Calculated properties

Calculations on CoSr₂BaF₈ (space group #10) with HSE06 yield a calculated least direct gap of 5.54 eV.
With HSE06, we obtain for Y3Os2O10 (space group P-1) a calculated least direct gap of 0.19 eV.
Calculations on GdCeH₂Cl₄ (space group #187) with r2SCAN+rVV10 yield a calculated least direct gap of 0.86 eV.
Calculations on ThRb₂O₃ (space group #12) with HSE06 yield a calculated least direct gap of 4.88 eV, a calculated band gap with spin-orbit coupling of 4.68 eV and a calculated least direct gap with spin-orbit coupling of 4.72 eV.